With DFT (r2SCAN), we obtain for orthorhombic Ba2SiO4 a computed band gap of 5.40 eV.